Calculated properties

When TiGeO4 (I41/a) (on the lattice of HfGeO4) is calculated with PBEsol+DMFT, the largest lasting moment of a d shell in the paramagnet is 0.000 μB and the largest instantaneous moment of a d shell is 1.145 μB. When tetragonal Co2CaSi2 (I4/mmm) (+2.4% (001) biaxial strain, out-of-plane dimension fixed) is calculated with PBEsol+DMFT, the largest lasting moment of a d shell in the paramagnet is 0.125 μB, the largest instantaneous moment of a d shell is 1.367 μB and the mass enhancement of the quasiparticles is 1.272. We ran PBEsol+DMFT on cubic Ni3VSe4 (P-43m) and found that its largest lasting moment of a d shell in the paramagnet is 0.237 μB, its largest instantaneous moment of a d shell is 1.835 μB and its mass enhancement of the quasiparticles is 1.568. When full-Heusler FeCo2Si (uniaxial strain ε = -2.4% along [001]) is calculated with PBEsol+DMFT, the largest lasting moment of a d shell in the paramagnet is 2.489 μB and the largest instantaneous moment of a d shell is 2.702 μB.